Computed values

Compound, Symmetry, System, Functional, Result
YGaN2, P4/mmm, -, DFT-PBEsol, elastic constant C44 104.1 GPa
Co3NiGeSi3, R3, "+2% biaxial strain in the (0001) plane, other dimensions held", DFT-PBEsol, mean distance to the closest neighbouring atom 2.339 angstrom; min. Co–1NN distance 2.324 angstrom; maximum first-shell bond length around cobalt 2.821 angstrom